Zn7Fe22O40 in P1 / r2SCAN+U / magnetic moment 1.01 μB/atom
Sc2Ir4PtBeB2 in P4/mbm / DFT-r2SCAN / magnetic moment 0.00 μB/atom
Y2Ni2O5 in P-1 / r2SCAN+U / magnetic moment 0.00 μB/atom
ordered Na0.125Li0.875I in Fm-3m / DFT-r2SCAN / magnetic moment 0.00 μB/atom
Mo3Al4B2 in P-1 / DFT-r2SCAN / magnetic moment 0.00 μB/atom
AgTiVO5 in P-1 / DFT-r2SCAN / magnetic moment 0.00 μB/atom
CoMnBO5 in P63mc / r2SCAN+U / magnetic moment 0.00 μB/atom
molybdenum(IV) fluoride (MoF4) in I4/m / r2SCAN+U+rVV10 / magnetic moment 0.00 μB/atom
ordered Sc0.2In0.8N in P3m1 / DFT-r2SCAN / magnetic moment 0.00 μB/atom
K2Ba4Fe4Sn3O17 in R32 / DFT-HSE06 / magnetic moment 0.00 μB/atom
CuCdO2 in P4/mmm / r2SCAN+U / magnetic moment 0.00 μB/atom
NbInSn in P4/nmm / DFT-r2SCAN / magnetic moment 0.00 μB/atom
In2N in P4/nmm / DFT-r2SCAN / magnetic moment 0.00 μB/atom
ThCuAsSe in P-3m1 / DFT-r2SCAN / magnetic moment 0.00 μB/atom
Ba2LaAg2 in R-3 / DFT-r2SCAN / magnetic moment 0.05 μB/atom
Cu3Au-type Ni3Pt / DFT-r2SCAN / magnetic moment 0.72 μB/atom [experimental value: saturation moment per atom 0.415 μB (Cu3Au type, 0 K, ordered state)]
monoclinic silver monoxide / r2SCAN+U / magnetic moment 0.00 μB/atom
In2SbTe5 in P1 / r2SCAN+rVV10 / magnetic moment 0.00 μB/atom
Ca3Ru in R-3m / DFT-r2SCAN (remark: the magnetic order is undecided) / magnetic moment 0.08 μB/atom
Cu5GaO3S in Pc / r2SCAN+rVV10 / magnetic moment 0.00 μB/atom
Zn3HfPN5 in P21 / r2SCAN+rVV10 / magnetic moment 0.00 μB/atom
Ba2TaO5 in P21 / DFT-r2SCAN (remark: the magnetic order is undecided) / magnetic moment 0.03 μB/atom
Mn3SiO8 in P2/m / r2SCAN+U / magnetic moment 0.00 μB/atom
Mg2HgO3 in P3m1 / r2SCAN+rVV10 / magnetic moment 0.00 μB/atom
Ag4RuO5 in R-3m / DFT-r2SCAN / magnetic moment 0.00 μB/atom
FeCN4H7S in P-1 / r2SCAN+rVV10 / magnetic moment 0.00 μB/atom
K10MgSc8GeS20 in P2/m / r2SCANh / magnetic moment 0.00 μB/atom
La3NbS5 in Amm2 / r2SCAN+rVV10 / magnetic moment 0.00 μB/atom
Be3SiB2 in Pn-3m / SCAN / magnetic moment 0.00 μB/atom
InSi2Sb in P21 / r2SCAN+rVV10 / magnetic moment 0.00 μB/atom
Sc3VC4 in Immm / DFT-r2SCAN / magnetic moment 0.00 μB/atom
NiSc2O5 in P21/m / r2SCAN+U / magnetic moment 0.00 μB/atom